With RPBE//rev-vdW-DF2, we obtain for the reaction cymene* → cyclo[C(CH(CH3)2)CHCHC(CH2)CHCH]* + H* on Ru(0001) (cymene: p-cymene) an E_a from the adsorbed reactant of 0.25 eV and a transition-state energy relative to the gas-phase reactant of 0.13 eV.
Calculations on an O vacancy holding one H (charge 0; as H on metal; the missing O was bonded to 1 Ga and 2 Zn; nearest metals Ga at 1.7 Å, Zn at 2.1 Å, In at 2.6 Å, Zn at 3.0 Å and Zn at 3.4 Å) in am-InGaZnO4 with LAK on r2SCAN geometries (remark: not checked against measurements; a learned potential made the glass; this form is never the stable one in HSE06) yield a standard deviation of the full EPR spectrum due to In, Ga and H hyperfine splittings of 824.8 mT, a standard deviation of the full EPR spectrum due to In, Ga and H hyperfine splittings excluding the largest-contributing nucleus of 12.4 mT and an unpaired-spin participation ratio relative to the cell size (about 170 atoms) of 0.026.
With B2GP-PLYP-D3(BJ)//ωB97X-D3(BJ), we obtain for gaseous MoBr2(CO)3 (name: dibromotricarbonylmolybdenum) (remark: not checked against measurements) a VDE (anion) of 3.98 eV.
With CCSD(T)//ωB97X-D3(BJ), we obtain for the gas-phase dissociation WHCl3 → WCl3 + H (remark: not checked against measurements) a bond dissociation energy D_0 of 2.80 eV.
Calculations on polar orthorhombic (Pca21) HfO2 with Sr on 3.12% of the cation sites and compensating vacancies on 1.56% of the O sites (clamped to the polar phase's (001) plane at 0% biaxial strain, in its own lowest orientation, one quasi-random Hf31SrO63 cell) with r2SCAN+rVV10 (remark: not checked against measurements) yield a calculated electronic band gap (counting any defect levels) of 4.16 eV.
With HSE06, we obtain for a Mo-for-Zr substitution in zirconium(IV) oxide in P4_2/nmc (atoms exchanged with reservoirs of the pure elements) (remark: a hybrid suits this metal reservoir poorly; not checked against measurements) a defect formation energy ΔH_D,q (q = -2, E_F = E_V) of 15.80 eV.
Calculations on a substrate-free HfO2 film 4 cation layers thick, cut parallel to the (110) plane of the tetragonal P42/nmc crystal (indexed with a = 3.6 Å, b = 3.6 Å, c = 5.2 Å, no adsorbates, symmetry imposed) with r2SCAN+rVV10 (remark: not checked against measurements; keeps its phase only while its symmetry is held) yield a separation of cation layers 1 and 2 (layer 1 outermost, mean of the two faces) of 2.592 Å and a separation of cation layers 2 and 3 (layer 1 outermost, mean of the two faces) of 2.554 Å.
Calculations on a Cl atom (in AlCl3; bonded to Al; one of 6 alike) of reacted Al2Cl6 (split into 2 × AlCl3 (on O)) on hydroxylated α-cristobalite SiO2(101) (single silanols, 4.9 OH/nm²) (at a coverage of 0.61/nm²) with r2SCAN on r2SCAN+rVV10 geometries (remark: other products may be lower) yield a Cl Bader charge (ground state) of -0.80 e, a QTAIM charge of Cl in the presence of the core hole, including the hole's charge of 0.04 e, an adsorbate's uptake of Bader electrons in response to core ionisation (overstates the charge transfer) of 0.08 and a highest minus lowest initial-state Cl 2p3/2 core-level shift (CLS) among like atoms of 0.74 eV.